Simulation summary

Q: What does r²SCAN+rVV10 give for ErTlP₂Se₆ (P2₁) (remark: without LO-TO splitting)?
A: The maximum zone-center phonon frequency (no LO-TO splitting) is 506 1/cm.